[rev-vdW-DF2] Ru(CO)5* → Ru(CO)4* + CO* on Ru(0001) precovered with 10.1 H atoms/nm², A = 1.59 nm² (remark: this method missed its lab check on clean surfaces' barriers; the search may have missed a lower arrangement of the layer): energy of the transition state relative to the gas-phase reactant = -3.74 eV, energy of the transition state less that on the clean surface, both relative to the gas = 0.77 eV
[RPBE//rev-vdW-DF2] the reaction cyclo[C(CCH)CHCHCHCHCH]* → cyclo[C(CCH)CCHCHCHCH]* + H* on Mo(110) precovered with 10.7 O per nm², 1.12 nm² cell (remark: the layer has a lower arrangement that the search missed; the layer rearranges into a higher form than its reference, and a lower one may exist; any barrier to entering the layer is left out): energy of the transition state relative to the gas-phase reactant = -0.53 eV
[RPBE//rev-vdW-DF2] dissociation of SiCl3I* into SiCl3* and I* on Si-terminated hexagonal MoSi2(10-11): energy of the transition state relative to the gas-phase reactant = 0.86 eV
[rev-vdW-DF2] surface reaction *HF → *F + *H on the Rh(111) surface already carrying 13.9 fluorine atoms per nm², A = 1.01 nm² (remark: this method missed its lab check on clean surfaces' barriers; the top lies below the separated reactants or products): energy of the transition state relative to the gas-phase reactant = 2.25 eV, energy of the transition state less that on the clean surface, both relative to the gas = 1.86 eV